Computed values

Q: What does HSE06 on r²SCAN geometries give for a Ga atom (bonded to 4 O at 1.80 to 1.93 Å) in amorphous InGaZnO_x (In/Ga/Zn molar ratio 1/2/1) (sample 2, generated by quenching, no defect introduced) (remark: such values missed their lab check; a learned potential made the glass)?
A: The ⁷¹Ga QCC (C_Q) is 21.2 MHz.

Q: What does r²SCAN with a full core hole give for a hydroxyl's O at interstitial H (charge +1) in amorphous InGaZnO4 of low density (4.75 g/cm³) (remark: such values missed their lab check; a learned potential made the glass; some sites include a lasting rearrangement of the glass)?
A: The site-averaged O K-edge XANES onset energy (16 sites, 0.25 Mb cross-section criterion, 1 eV broadening, energy scale aligned with the measured ZnO peak) is 533.21 eV, the O K-edge XANES onset energy (minimum across 16 sites, 0.25 Mb cross-section criterion, 1 eV broadening, energy scale aligned with the measured ZnO peak) is 532.27 eV, the photon energy at which the O K-edge absorption cross-section rises to 0.25 Mb (highest of 16 sites, 1 eV broadening, calibrated on the experimental ZnO peak) is 534.02 eV, the O K-edge NEXAFS onset scatter (1σ, N = 16 sites) is 0.43 eV, the O K-edge XAS onset energy averaged over the 3 sites coordinated by 2 In (at a cross section of 0.25 Mb, broadened by 1 eV, aligned to the experimental ZnO peak) is 532.72 eV and the mean O K-edge onset energy of the 3 sites coordinated by 2 In and 1 Zn (at a cross section of 0.25 Mb, 1 eV broadening, aligned to the experimental ZnO peak) is 533.14 eV.

Task: estimate the PBEsol ΔSCF on HSE06 geometries result for a Ga atom (bonded to 4 O at 1.79 to 2.09 Å and 1 Cl at 2.52 Å; bonded to the added Cl; 0.5 Å into the amorphous InGa3Zn2O8 from the interface) at an O vacancy with added Cl (charge +1; 0.8 Å into the amorphous InGa3Zn2O8 from the interface) in a stack of all-amorphous Al2O3-on-InGa3Zn2O8 stack (remark: atoms' shifts narrowly missed their lab check; one small model of the interface).
Answer: Ga 2p core-level shift relative to the same atom in the defect-free structure 0.73 eV, initial-state contribution to the Ga 2p core-level shift relative to the same atom without the defect 0.80 eV and core-hole screening contribution to the Ga 2p shift with respect to the same atom in the absence of the defect -0.07 eV

Task: estimate the ωB97X-D3(BJ) result for gaseous ZrH(NHMe)3⁻ (doublet, anion of: hydridotris(methylamido)zirconium) (remark: the ion is at best metastable).
Answer: widest angle at zirconium between two Zr–N bonds 122 deg

Q: What does r²SCAN+rVV10 give for a free-standing (001) slab of polar orthorhombic (Pca21) HfO2 with 4 cation layers (polar axis: c, substitution: O → 2 F, substitutions per face per cell: 2, cell area: 26 Å², face labels: by as-cut polarization) (remark: not checked against measurements; the film left that phase as it relaxed, and what it became depends on the search)?
A: The excess stress per surface in the direction of the 5.01 Å cell edge (positive values tensile) is -3.37 N/m, the surface excess stress per side of the slab, at right angles to the 5.01 Å cell axis (negative if compressive) is -4.09 N/m and the per-face excess shear stress magnitude along the 5.01 Å cell vector is 0.01 N/m.

Q: What does HISS give for a onefold-coordinated O atom bonded to a single Al near the interface of amorphous Al2O3 on monolayer WSe2 (at a depth of 1.0 Å in amorphous Al2O3 from interface 2) (remark: one site in one model; one charge is only metastable; a nearby site is lower; a lower state of another sort isn't counted; the defect moves or rebonds away from this site; not converged with the cell's size; the same calculation in HSE06 missed its lab check)?
A: The thermodynamic charge transition level ε(+1/-1) relative to the valence band maximum of monolayer WSe2 is -0.17 eV.

Task: estimate the HSE06 on r²SCAN geometries result for an H atom (neighbours In at 1.99 Å (which has 4 O), In at 2.21 Å (5 O), In at 2.36 Å (5 O); nearest O at 2.69 and 2.73 Å) at an O vacancy holding two H (charge +2; as one H on metal and a hydroxyl; the missing O was bonded to 4 In; nearest metals In at 2.1 Å, In at 2.2 Å, In at 2.3 Å, In at 2.3 Å and In at 3.4 Å) in amorphous InGaZnO_x (In/Ga/Zn molar ratio 10/1/1) (remark: such values missed their lab check, which had only other elements; a learned potential made the glass).
Answer: electric quadrupole coupling constant C_Q of the ²H nucleus 0.023 MHz and asymmetry parameter of the nuclear quadrupole interaction 0.75

Task: estimate the a collision-limit estimate on ωB97M-V//PBE0-D3(BJ) result for the gas-phase reaction GaH2(NEtMe) → GaH2 + NEtMe (remark: not checked against measurements).
Answer: upper bound on log10(k∞/s⁻¹) at 200 °C -17.7, upper bound on log10(k∞/s⁻¹) at 300 °C -11.4 and upper bound on log10(k∞/s⁻¹) at 400 °C -6.9

Task: estimate the rev-vdW-DF2 result for SiICH3 adsorbed on the Si-terminated TiSi(210) surface (b < c < a) (remark: some starts fell apart, so it may be short-lived).
Answer: net Bader charge of the adsorbate -0.36 e, adsorbate-induced work function change, one adsorbate per 0.97 nm² -0.23 eV and upper end of the adsorbate's harmonic vibrational spectrum 3035 1/cm

Q: What does r²SCAN+rVV10 give for tetrakis(dimethylamido)hafnium adsorbed on a full inhibitor layer of diethyl sulfide (bound by Et2S → C4H9S* + ½ H2; 2.7 per nm²), less one molecule per cell, on clean (111) surface of copper (1.48 nm² supercell)?
A: The shortest distance from the molecule's H to the surface's Cu is 2.39 Å, the height of the precursor Hf atom above the topmost heavy atom of the undisturbed layer is 1.8 Å and the sum of the Bader net atomic charges over the adsorbed molecule is -0.01 e.

Q: What does r²SCAN on HSE06 geometries give for a Ge_Si-B_Si pair in α-quartz SiO2 (charge 0, spin 1/2, about C1 symmetry, nucleus: Si with 4 O at 1.61 to 1.62 Å, 4.35 Å from the atom with the most spin)?
A: The local spin population from Voronoi analysis is 0.000 electrons.

Q: What does r²SCAN+rVV10//rev-vdW-DF2 give for the reaction SiH2F2* → SiH2F* + F* on Si-terminated tetragonal MoSi2(112) (remark: the same calculation in rev-vdW-DF2 missed its lab check)?
A: The activation barrier relative to the adsorbed reactant is 0.78 eV and the transition-state energy relative to the gas-phase reactant is 0.51 eV.